Computed values

PBEsol run on NpSi [P2_1/m, monoclinic], +4.5% (100) biaxial strain (remark: doubtful: this method may have relaxed the cell to another structure than the given one) finished: longest distance from Np to its first shell of neighbours = 3.066 Å
PBEsol run on KNp2Te6 [Immm, orthorhombic], +2% (001) biaxial strain finished: longest distance from Np to its first shell of neighbours = 3.195 Å, strain normal to the (001) plane = -2.113 %